First-principles data

| compound | case | theory | remark | result |
|---|---|---|---|---|
| clean (0001) surface of ruthenium | band of the O-C stretch of CH3 bonded to O (one mode per cell) at the reacting site before the step OMe* + H* → MeOH (earlier: MeOH dissociates at a bond to H), cell area 1.0 nm² | r2SCAN+rVV10 | - | avg. bond length (stretching bonds) 1.430 Å; longitudinal Cartesian force constant between the bonded atoms 17.3 eV/Å² |
| bare α-quartz SiO₂(0001) with a siloxane-bridged termination | band of the antisymmetric C-H stretch of CH3 bonded to N (the lower in wavenumber of 2 such; 2 modes per cell) at the reacting site after the step SiMe3(NMe2) → SiMe3* + NMe2*, cell area 1.4 nm² | rev-vdW-DF2 | the product may have lower forms | avg. bond length (stretching bonds) 1.106 Å |
| hydroxylated m-HfO₂(001) surface at a bridging OH coverage of 7.6 nm⁻² | band of the symmetric Mo-O stretch of O bonded to two Hf and Mo (one mode per cell) at the reacting site after the step O-H* + O-MoO2Cl* → (O)2MoO2* + HCl (earlier: MoO2Cl2 binds at O-H and loses Cl as HCl), cell area 1.1 nm² | r2SCAN+rVV10 | the product may have lower forms | avg. bond length (stretching bonds) 1.955 Å; longitudinal Cartesian force constant between the bonded atoms 12.2 eV/Å²; relative weight of the specified vibration in the band 53 % |
| Si(001)-2×1 surface without adsorbates | band of the As-H stretch of AsH2 bonded to Si (the higher in wavenumber of 2 such; one mode per cell) at the reacting site after the step AsH3(g) → AsH2* + H* (at the two atoms of one dimer (bare Si and bare Sn)), cell area 2.4 nm² | r2SCAN+rVV10 | the product may have lower forms | avg. bond length (stretching bonds) 1.524 Å; longitudinal Cartesian force constant between the bonded atoms 16.4 eV/Å² |
| OH-terminated amorphous InGaZnO₄ (6.9 OH nm⁻²) | band of the Mo-O stretch of O bonded to Mo (one mode per cell) at the reacting site after the step O-MoO2Cl* + H2O → O-MoO2(OH)* + HCl (earlier: MoO2Cl2 binds at O-H and loses Cl as HCl), cell area 1.2 nm² | rev-vdW-DF2 | one small patch, and a learned potential made the glass; the product may have lower forms | avg. bond length (stretching bonds) 1.718 Å |
| β-Si₃N₄(0001) surface terminated with 6.0 NH₂ and 6.0 NH per nm² | band of the N-H stretch of weakly hydrogen-bonded NH bonded to two Si (one mode per cell) at the reacting site after the step N-H* + MoCl5 → N-MoCl4* + HCl, cell area 1.5 nm² | r2SCAN+rVV10 | other bonds also changed, which the equation doesn't show; the product may have lower forms | avg. bond length (stretching bonds) 1.016 Å; longitudinal Cartesian force constant between the bonded atoms 40.1 eV/Å²; H···N hydrogen bond distance 2.57 Å |
| AlN(101̄0) surface with each top-layer Al capped by one NH₂ and each top-layer N by one H | band of the antisymmetric Al-N stretch of NH bonded to three Al (one mode per cell) at the reacting site before the step N-H* + MoO2Cl2 → N-MoO2Cl* + HCl, cell area 0.9 nm² | rev-vdW-DF2 | - | avg. bond length (stretching bonds) 1.902 Å |
| clean (110) surface of tungsten | band of the C-O stretch of O bonded to C and W (one mode per cell) at the reacting site after the step Mo(CO)6 → Mo(CO)5* + CO*, cell area 1.1 nm² | PBEsol | the product may have lower forms | avg. bond length (stretching bonds) 1.316 Å |
| OH-terminated amorphous Al₂O₃ (7.2 OH nm⁻²) | band of the symmetric Al-O stretch of OH bonded to two Al (one mode per cell), cell area 1.1 nm² | r2SCAN+rVV10 | one small patch, and a learned potential made the glass | avg. bond length (stretching bonds) 1.838 Å; longitudinal Cartesian force constant between the bonded atoms 9.5 eV/Å² |
| clean (110) surface of molybdenum | band of the symmetric Mo-C stretch of CH2 bonded to C and three Mo (mixed with the skeletal bend at CH2 bonded to C and three Mo; skeletal bend at Mo bonded to C and 10 Mo; one mode per cell) at the reacting site after the step ZnEt2 → ZnEt* + Et*, cell area 1.1 nm² | PBEsol | the product may have lower forms | avg. bond length (stretching bonds) 2.255 Å |